tetragonal Sr2Mg4Sn3Bi (P-4m2), neutral Mg-on-Sn antisite (5-fold site), 30-atom supercell, referenced to the pure elements by SevenNet-0 (machine-learned potential) => energy of formation 1.68 eV
monoclinic WMo2Se6 (Cm), two-dimensional (2D) nanosheet, N = 2 layers by MACE-MPA-0+D3(BJ) (machine-learned potential) => cleavage energy Ecl 0.51 J/m2
Bi4SeS3Cl4 (Pm) by r2SCAN+D3(BJ) (remark: doubtful: the cell and its end members may not have kept one structure) => ΔE_mix vs. Pnma BiSCl and Pnma BiSeCl 3.910 meV atom⁻¹
tetragonal BaCu2GaS4 (1 0 0) (I-42m), 15.8 Å thick by PET-OMAD-S (machine-learned potential) (remark: doubtful: the cell's symmetry or starting geometry may have kept it from a lower structure) => specific surface energy 0.36 J/m2
YTi2Ga2 (I4/mmm), (100) surface, 4.0 Å film by DFT-PBEsol => specific surface energy 1.70 J/m2
rhombohedral Mn3Cu3Se8 (R-3m) by PBEsol+DMFT => maximum long-time d-shell magnetic moment in the paramagnetic phase 2.938 μ_B, max. instantaneous d moment 3.226 μ_B
tetragonal Ta2NbIr (P42/mmc), Ag-for-Ir substitution, substituted fraction x = 1/8 by DFT (r2SCAN) => energy of substitution 3.11 eV
Sc4AuAg2In (R-3m), neutral Ag vacancy, 32-atom cell by DFT-PBEsol => electronic DOS in a window of about ±0.4 eV centered on the Fermi energy 0.931 states/eV per atom
rhombohedral BaPdNiZn (R3m) by DFT-PBEsol => Debye temperature from elastic wave velocities 226.4 K
tetragonal Pd7GaAs2Te2 (I4/mmm), I-for-Te substitution, substituted fraction x = 1/4 by DFT (r2SCAN) (remark: doubtful: two programs disagree under PBEsol) => unit-cell edge length c 29.15 Å
cubic perovskite BaMoO3 (Pm-3m), Cs substituting for Ba, 1 in 8 by PBEsol+DMFT => maximum long-time d-shell magnetic moment in the paramagnetic phase 0.429 μ_B, max. instantaneous d moment 1.763 μ_B
rhombohedral NiAgCu2 (11-20) (R3m), 7.9 Å thick by DFT (LDA) (remark: doubtful: it includes the strain energy of another functional's geometry) => specific surface energy 2.00 J/m2
rhombohedral Mg3VRh4 (R-3m), Cu-for-Rh substitution (next to 7 Mg, 6 Rh and 1 V), substituted fraction x = 1/16 by hybrid DFT (HSE06) => energy of substitution 1.26 eV
CaMgO2, (010) film, about 9 Å thick, with Cu for the outermost Mg by DFT (r2SCAN) => calculated energy band gap 0.97 eV
monoclinic Fe2Pt5Pd5 (C2/m), Au-for-Pt substitution (next to 2 Fe, 7 Pd and 3 Pt), substituted fraction x = 1/15 by DFT (r2SCAN) => electronic DOS in a window of about ±0.4 eV centered on the Fermi energy 0.765 states/eV per atom, near-EF spin polarization -19.90 %, net spin magnetic moment per cell 30.21 μ_B, max. atomic spin moment ms 3.566 μ_B
cubic SrIn5 (F-43m) by DFT (r2SCAN) => electronic DOS in a window of about ±0.4 eV centered on the Fermi energy 0.522 states/eV per atom